Calculated properties

Tersoff (force field) predicts that Ge5 Si3 [Cm] has a mixing energy relative to Si and Ge in the P63/mmc structure of 8.275 meV/atom.